First-principles data

HSE06 run on F8GeSn2 (C2/m) finished: calculated minimum direct band gap = 5.03 eV, calculated band gap with SOC = 4.90 eV, calculated SOC-corrected minimum direct gap = 5.01 eV
HSE06 run on C11H8Br2 (P2_1) finished: calculated minimum direct band gap = 3.26 eV, calculated band gap with SOC = 3.03 eV